Calculated properties

| formula | system | theory | remark | areal number density of film Ti to electrode La contacts [per nm²] | minimum Ti(film)–La(electrode) interatomic distance d_min [Å] | avg. contact length, film Ti to electrode La [Å] | areal number density of film Zr to electrode La contacts [per nm²] | minimum Zr(film)–La(electrode) interatomic distance d_min [Å] | avg. contact length, film Zr to electrode La [Å] |
|---|---|---|---|---|---|---|---|---|---|
| LaNiO₃/t-PbZr₀.₅Ti₀.₅O₃ (P4mm)/LaNiO₃ (001) junction with LaO-terminated electrodes at zero bias (short circuit) | 17 cation planes thick, ending in (Zr,Ti)O2, ordered alloy, cubic perovskite LaNiO3 strained to fit the film, abrupt single-domain model, at the interface that the polarization points toward | r²SCAN+rVV10 | not checked against measurements; the electrode is strained by up to 5.1% | 12.6 | 3.75 | 3.75 | 12.6 | 3.80 | 3.80 |